Relaxed structures from a DFT study of a regular O atom near the interface of SiO2 on Si0.75Ge0.25(001) strained to Si

They can include metastable forms and reference structures, such as a clean host or a free molecule. Learned potentials proposed many of the starting structures, and made any amorphous part.

A reaction's end (Ge20H7O69Si113, charge +1), relaxed in HSE06:
209
Lattice="10.8886 0 0 0 10.8886 0 0.5327 0.1803 30.2467" pbc="T T T"
O 2.827 8.197 0.175
O 8.33 2.718 0.274
Si 4.417 4.129 0.644
Si 1.67 7.103 0.61
Si 3.946 9.319 0.647
Si 1.293 1.279 0.721
Si 7.256 1.571 0.775
Si 7.468 7.383 0.785
Si 9.157 9.112 0.764
Si 9.447 3.785 0.852
Si 2.83 5.426 1.859
Si 2.829 0.035 1.983
Si 8.331 5.528 1.987
Si 0.106 8.204 1.976
Si 5.593 8.208 1.956
Si 5.687 2.774 2.059
Si 8.299 10.857 2.104
Si 0.06 2.612 2.182
Si 4.218 1.408 3.327
Si 1.514 4.076 3.32
Si 4.214 6.785 3.269
Si 7.005 4.153 3.403
Si 9.71 6.812 3.384
Si 1.477 9.553 3.352
Si 6.862 9.557 3.414
Si 9.622 1.286 3.522
Si 2.885 2.767 4.71
Ge 5.541 5.451 4.746
Si 2.88 8.178 4.658
Si 8.306 8.194 4.71
Ge 5.514 0.029 4.789
Si 8.32 2.763 4.78
Ge 0.151 5.415 4.761
Ge 0.13 10.825 4.841
Ge 1.527 1.402 6.148
Ge 1.544 6.84 6.131
Ge 6.953 6.846 6.143
Si 4.161 9.507 6.14
Ge 6.938 1.416 6.174
Si 4.197 4.084 6.156
Si 9.67 4.065 6.178
Si 9.615 9.483 6.189
Si 5.554 2.765 7.545
Si 8.311 5.435 7.516
Si 2.877 5.451 7.537
Si 5.55 8.201 7.522
Si 11.009 8.162 7.526
Si 2.852 10.88 7.528
Si 8.3 10.891 7.541
Si 0.132 2.731 7.552
Si 4.191 1.389 8.863
Si 9.642 1.377 8.908
Si 1.521 4.074 8.884
Si 6.955 4.089 8.892
Si 4.209 6.838 8.901
Si 9.655 6.8 8.871
Si 1.483 9.522 8.88
Si 6.923 9.54 8.885
Si 8.299 8.168 10.209
Si 2.889 2.748 10.26
Si 8.303 2.75 10.281
Ge 5.575 5.445 10.279
Ge 11.009 5.411 10.254
Si 2.853 8.207 10.262
Ge 5.533 10.917 10.256
Ge 11 10.869 10.287
Si 9.598 9.48 11.631
Ge 1.541 1.383 11.671
Ge 6.895 1.421 11.695
Si 4.222 4.075 11.685
Si 9.659 4.074 11.683
Ge 1.516 6.797 11.66
Ge 6.977 6.837 11.687
Si 4.168 9.575 11.663
Si 11.04 2.739 13.029
Si 10.938 8.111 12.989
Si 5.552 8.246 12.98
Si 8.232 10.826 12.975
Si 5.536 2.788 13.15
Si 2.913 5.44 13.057
Si 8.334 5.427 13.076
Si 2.872 10.911 13.116
Si 9.615 1.309 14.223
Si 1.421 9.447 14.285
Si 1.559 4.068 14.4
Si 4.27 6.891 14.359
Si 6.873 9.533 14.408
Si 4.186 1.425 14.547
Si 6.981 4.132 14.487
Si 9.628 6.816 14.468
Si 10.904 10.774 15.541
Si 8.373 2.642 15.684
Si 2.822 8.202 15.681
Ge 11.037 5.404 15.796
Ge 5.776 5.742 15.823
Si 8.24 8.205 15.783
Si 3.011 2.962 15.932
Ge 5.592 10.929 15.888
O 1.062 0.864 16.332
Si 10.065 3.601 16.977
Si 4.229 4.572 17.049
Si 1.858 6.52 16.989
Si 9.425 9.745 17.007
Si 7.325 1.142 17.148
Si 3.972 9.639 17.091
O 2.306 2.629 17.434
Si 0.806 2.002 17.452
Ge 6.923 7.175 17.503
O 3.037 5.594 17.625
O 8.398 10.875 17.636
H 3.035 10.55 17.802
O 5.035 3.958 18.319
H 9.634 3.997 18.328
O 10.129 8.903 18.262
O 6.833 2 18.445
O 1.2 7.096 18.585
Si 5.333 8.577 18.61
O 11.194 1.245 18.788
Si 6.323 3.386 19.101
O 7.544 4.466 19.155
O 9.587 6.425 19.193
Si 10.571 7.691 19.196
H 1.856 6.979 19.297
Si 7.985 6.016 19.388
O 5.936 9.847 19.47
O 4.684 7.561 19.737
Si 10.908 1.276 20.373
O 5.822 3.102 20.589
O 11.062 8.193 20.631
O 9.322 1.198 20.737
O 0.65 2.644 20.913
O 4.638 0.791 21.014
O 7.76 6.327 20.972
Si 5.631 10.413 20.963
O 0.701 10.816 20.982
O 3.242 2.973 21.239
Si 4.551 7.679 21.357
Si 4.7 2.346 21.463
O 1.599 4.989 21.632
Si 10.935 9.487 21.627
O 7.032 10.891 21.576
O 3.021 7.252 21.679
Si 1.777 3.365 21.807
O 4.912 9.202 21.775
O 9.35 9.721 21.829
Si 8.584 0.263 21.85
O 5.524 6.682 22.15
Si 7.013 6.116 22.41
Si 2.331 6.084 22.575
O 6.966 4.56 22.856
O 5.201 2.535 22.986
O 0.786 9.175 23.006
O 8.741 0.941 23.291
O 1.517 2.853 23.306
O 3.477 5.276 23.363
O 7.689 6.968 23.603
O 1.337 6.723 23.657
Si 6.195 3.502 23.827
H 1.963 3.251 24.059
Si 0.648 8.082 24.192
O 9.998 7.764 24.448
Si 8.09 1.213 24.74
O 7.209 2.565 24.651
O 5.329 4.354 24.892
Si 3.919 5.125 24.905
Si 8.573 7.235 24.939
O 7.18 10.819 25.164
O 2.736 4.22 25.548
O 1.331 8.636 25.518
O 4.059 6.579 25.569
O 9.321 1.462 25.749
O 8.739 5.841 25.752
O 7.951 8.389 25.893
O 5.437 8.837 25.966
H 2.813 10.607 26.073
Si 6.876 9.573 26.167
O 0.759 2.703 26.403
Si 4.539 7.673 26.667
Si 2.13 9.453 26.667
Si 10.154 2.253 26.88
Si 2.031 3.583 26.86
O 9.356 3.631 27.212
Si 8.975 5.21 27.228
O 3.233 8.41 27.274
O 3.124 2.647 27.581
O 5.301 4.168 27.663
O 6.916 10.203 27.661
O 1.622 4.799 27.826
O 5.388 6.846 27.777
O 1.083 9.977 27.78
O 10.187 6.044 27.933
O 5.366 1.466 27.997
O 10.339 1.199 28.1
O 7.603 5.393 28.05
Si 4.572 2.844 28.266
Si 6.025 5.464 28.34
Si 6.153 0.253 28.74
Si 0.579 5.549 28.801
Si 11.019 10.786 28.806
O 9.923 9.765 29.433
O 1.389 6.742 29.527
H 7.723 7.322 29.599
O 5.112 10.213 29.561
O 7.223 0.954 29.715
O 4.412 3.154 29.846
O 10.909 4.481 29.865
O 5.78 5.379 29.945
H 2.381 2.405 30
O 0.965 0.37 30.099
